Simulation summary

transition-state theory on rev-vdW-DF2//r2SCAN+rVV10 gives MoCl5 adsorbed on a full inhibitor layer of butanoic acid (bound by nPrCOOH + NH2* → C4H7O2* + NH3; 4.3 per nm²), less one molecule per cell, on amorphous Si3N4 with 4.3 NH2 and 4.3 NH per nm² (1.16 nm² cell) (remark: not checked against measurements; one patch of a glass that a learned potential made; the slab has a lower form; with estimated vibrations) a Arrhenius activation energy of molecular desorption (400 °C) of 0.79 eV, a log10 of the rate constant of molecular desorption in s⁻¹ (250 °C) of 11.4 and a log10 of the rate constant of molecular desorption in s⁻¹ (400 °C) of 13.1.

r²SCAN predicts that a Ga atom (bonded to 4 O; 3.13 Å from the defect) at an O vacancy (charge 0; the missing O was bonded to 2 In and 1 Ga; nearest metals In at 2.4 Å, In at 2.5 Å, Ga at 3.1 Å, Ga at 3.4 Å and In at 3.5 Å) in InGaZnO$_4$ (amorphous, low density, 5.24 g/cm³) (remark: not checked against measurements; a learned potential made the glass; with the core hole its sign may differ) has an initial-state Ga 1s binding-energy shift (relative to its element's mean in the defect-free film) of 0.04 eV and an initial-state Ga 1s binding-energy shift (relative to the same atom without the defect) of 0.12 eV.

r2SCAN+rVV10 gives one N atom on free-standing monolayer h-BN with a single N vacancy (the relaxed defect's two sides differ, and one is called the upper) (remark: r2SCAN+rVV10 missed the one such barrier measured; the atom falls into the opening, which then holds it; leaving the opening costs more; changing places with one of the sheet's atoms may be far easier) a barrier to pass through the sheet from where it lands (from above) of 0.00 eV and a barrier to pass through the sheet from where it lands (from below) of 0.00 eV.

PBEsol on HSE06 geometries gives N on O's site next to P on Si's site in α-quartz SiO2 (P3221) (charge +1, spin 1/2, about C1 symmetry, nucleus: O with 2 Si at 1.60 to 1.62 Å, 2.69 Å from the atom with the most spin) an isotropic ¹⁷O hyperfine coupling a of -0.40 MHz, an axial ¹⁷O hyperfine coupling b (A∥ = a + 2b) of -10.4 MHz, a quadrupole coupling eQVzz/h of ¹⁷O of -4.89 MHz and a net spin on the atom (in its Voronoi cell) of 0.061 electrons.

HSE06 (relaxed in HSE06) gives the Cl_O defect in a-In-Ga-Zn-O with a cation ratio of In:Ga:Zn = 1:2:1 (remark: a learned potential made the glass; not checked against measurements; some of its traps are shallow in r2SCAN, and may ionise in a larger cell) a standard deviation over sites of the transition level (+1/-1) of 0.35 eV.

scalar-relativistic r2SCAN predicts that an isolated pair of neutral Mg and Mn atoms (lowest electronic state found) has an energy of the next electron configuration found above the lowest (2.6 Å apart) of 0.04 eV, an energy of the next electron configuration found above the lowest (2.8 Å apart) of 0.30 eV and an energy of the next electron configuration found above the lowest (3 Å apart) of 0.53 eV.

r2SCAN molecular dynamics predicts that one impact of a neutral 50 eV Ar atom on Cl-Si(100)(2×1) with one Si-Cl bond on each dimer atom (incident along the normal, aimed at a point 0.1 Å from the highest atom, which is Cl, on a line that passes 0.10 Å from Cl 1.9 Å above the top and 0.67 Å from Si at the top, slab at 0 K, depths below the host's highest atom, negative above it) (remark: one trajectory, not a mean) has a gain in potential energy (at 508.8 fs) of 18.81 eV.

r²SCAN predicts that the (0001) I3 (T2) stacking fault in gallium(III) nitride (GaN) (No. 186) has an expansion normal to the fault of 0.011 Å and a step in an electron's potential energy across the fault (going towards the cation face) of -0.185 eV.

r2SCAN+rVV10//rev-vdW-DF2 predicts that the reaction Ni(CO)4* → Ni(CO)3* + CO* on Ni/Si-terminated NiSi(111) precovered with 2.6 Si per nm² (1.16 nm² cell) (remark: the same calculation in rev-vdW-DF2 missed its lab check on clean surfaces' barriers; only an estimate, as no saddle converged; it binds differently on the clean surface; the clean surface's value is doubtful) has an energy of the transition state less that on the clean surface, both relative to the gas of 1.46 eV.

HSE06 + Boltzmann transport with a constant mean free path predicts that LaSn2 (Cmmm) (r2SCAN structure, axes a < c < b) (remark: the same calculation in r2SCAN missed its lab check) has an ordinary weak-field Hall coefficient at 295 K (negative if electron-like) (field along a) of 8.40 ×10⁻¹⁰ m³/C, an ordinary weak-field Hall coefficient at 295 K (negative if electron-like) (field along b) of -5.22 ×10⁻¹⁰ m³/C, an ordinary weak-field Hall coefficient at 295 K (negative if electron-like) (field along c) of 3.56 ×10⁻¹⁰ m³/C and an ordinary weak-field Hall coefficient at 295 K (negative if electron-like) (averaged over directions) of 2.25 ×10⁻¹⁰ m³/C.

PBEsol on HSE06 geometries gives V$_{N}$–O$_{N}$ in sinoite (disilicon dinitride oxide) (charge -1, spin 1/2, about C1 symmetry, nucleus: Si with 1 O at 1.64 Å and 3 N at 1.69 to 1.75 Å, 3.31 Å from the atom with the most spin) (remark: the isotropic part lacks core polarization) an isotropic ²⁹Si hyperfine coupling a of -66.0 MHz and an axial ²⁹Si hyperfine coupling b (A∥ = a + 2b) of -3.40 MHz.

scalar-relativistic LDA predicts that a neutral Ge atom interacting with a neutral Hf atom in vacuum (lowest electronic state found, spin-unrestricted) (remark: unlike r2SCAN's) has a net number of unpaired spins (0.35 Å apart) of 0.00 and a net number of unpaired spins (1.3 Å apart) of 0.00.

scalar-relativistic r2SCAN predicts that an isolated pair of neutral Sc and Kr atoms (lowest electronic state found, relative to the separate atoms) (remark: not checked against measurements) has an interaction energy (3.25 Å apart) of 0.103 eV and an interaction energy (3.5 Å apart) of 0.057 eV.

ωB97X-D3(BJ) predicts that gaseous RhH2Cl(CO)2 (remark: a species has a lower, rearranged form) has a dipole moment of 3.96 D.

GGA-PBEsol gives an C atom in an interstitial site of the asymmetric 86° (8 $\bar{9}$ 1 5)/(4 $\bar{3}$ $\bar{1}$ $\bar{1}$5) GB in hcp Ru (site ranked 53 of 84 from the most stable by a learned potential, 0.97 solute atoms per nm²) (remark: not checked against measurements) a segregation energy from its most stable site in bulk Ru (negative if bound) of -0.35 eV.

harmonic transition-state theory on optB88-vdW//rev-vdW-DF2 predicts that the MoSi$_2$(10$\bar{1}$1) surface reaction PF$_3$* → PF$_2$* + F* (hexagonal crystal structure, Si-terminated slab) (remark: the same calculation in rev-vdW-DF2 missed its lab check on barriers; the surface itself rearranges) has a log10 of the backward rate constant in s⁻¹ (300 °C, per site at unit coverages) of 1.2.

PBE0-D3(BJ) on r2SCAN+rVV10 geometries gives the reaction Si-H + H2O → Si-OH + H2 of one molecule with one Si-H bond in hydrogenated amorphous silicon, with 10% H (modelled as H12Si108) (at one 1.5 Å bond picked for a low product, with the attacked Si bonded to 1 H and 3 Si, and the leaving H to 1 Si) (remark: barely checked against measurements; a learned potential made the glass; some cells of the glass have a lower form; probably about 0.2 eV too low, to judge by coupled cluster on molecules) a transition-state energy (relative to the free gas and the empty glass) of 1.32 eV.

GGA-PBEsol gives Zn and Ti co-doped wurtzite AlN (8.33% and 8.33% of cation sites, respectively) ((0001) film at +1% biaxial strain, one quasi-random Al40Zn4Ti4N48 cell, single domain) (remark: not checked against measurements) a piezoelectric constant e33 of 2.10 C/m², a piezoelectric constant e31 of -0.57 C/m², a piezoelectric constant e15 of -0.22 C/m² and a piezoelectric constant e31,f of a clamped film of -1.44 C/m².

one-shot HSE06 on r2SCAN+rVV10 orbitals and geometries gives a free-standing rutile (P42/mnm) SnO$_2$(110) slab with 4 cation layers (2×1 cell, with 2 × (O replaced by 2 F) on each face per 43 Å² cell) (remark: not checked against measurements; the k-mesh can miss a band edge) an ionisation energy (mean of both faces) of 10.84 eV.

rev-vdW-DF2//r2SCAN+rVV10 gives the reaction Zr(NMe2)4 → C8H23N4Zr* + H* (by C-H scission; Zr(NMe2)4 = tetrakis(dimethylamido)zirconium) on bare Co(0001) (0.84 nm² cell) (remark: not checked against measurements) a reaction energy (from the separated reactants to the adsorbed products, with the surface annealed) of -2.54 eV.

r²SCAN predicts that an In atom (bonded to 5 O; 3.59 Å from the defect) at interstitial H (charge -1; as a hydroxyl; nearest metals Ga at 2.4 Å, In at 2.6 Å, In at 2.7 Å, Zn at 3.3 Å and In at 3.6 Å) in amorphous In-Ga-Zn oxide (In:Ga:Zn = 3:1:2) (remark: such values missed their lab check, which had only other elements; a learned potential made the glass; it may ionize in a larger cell; metals trap two of the electrons, and in HSE06 such forms are almost never as stable as charge +1) has a quadrupole coupling C_Q of ¹¹⁵In of -209 MHz and a field-gradient asymmetry η of 0.38.

r2SCAN + Boltzmann transport with a constant relaxation time gives bcc magnesium metal (r2SCAN structure) (remark: this method missed its lab check on Hall coefficients for a constant mean free path; the lattice has imaginary phonons at 295 K in one or more functionals) an ordinary weak-field Hall coefficient at 295 K (negative if electron-like) of -0.351 ×10⁻¹⁰ m³/C.

r2SCAN+rVV10 predicts that the reaction C2H6ClOSi* + H* → C2H7ClOSi at a full inhibitor layer of dichlorodimethylsilane (bound by SiMe2Cl2 + H* → SiC2H6Cl* + HCl; 3.6 per nm²) on amorphous Al$_2$O$_3$ film surface with an areal OH density of 7.2/nm² (1.11 nm² cell) (remark: one patch of a glass that a learned potential made; the slab has a lower form) has a Bader charge of the reacting Al atom at the transition state of 2.59 e and a Bader charge of the reacting H atom at the transition state of 0.63 e.

harmonic transition-state theory on rev-vdW-DF2 predicts that *NH$_3$ → *NH$_2$ + *H on CH$_2$CHCH$_2$*-precovered Rh(111), 2.0 CH$_2$CHCH$_2$* nm⁻² (1.01 nm² cell) (remark: this method missed its lab check on clean surfaces' barriers) has a log10 of the forward rate constant in s⁻¹ (200 °C) of 1.7, a log10 of the forward rate constant in s⁻¹ (300 °C) of 3.6, a log10 of the forward rate constant in s⁻¹ (400 °C) of 5.1, a log10 of the backward rate constant in s⁻¹ (300 °C, per site at unit coverages) of 3.5 and a log10 of the reaction probability per collision from the gas (300 °C, if the layer doesn't block it) of -4.6.